Computed values

We ran r2SCAN meta-GGA on Au2Ag4Ba3 (C2/m) and found that its states at Fermi level with spin-orbit coupling is 0.34 per eV per atom.

When Zr3NbRu2 (P4/mmm) is calculated with r2SCAN meta-GGA, the unscreened plasma energy of free electrons is 5.06 eV, the least unscreened plasma energy over polarisations is 4.00 eV, the lowest plasmon is 11.30 eV, the plasmonic quality −ε1/ε2 at 633 nm is 0.09, the sunlight absorbed by an opaque piece is 39 % and the daylight through a 10 nm film is 21 %.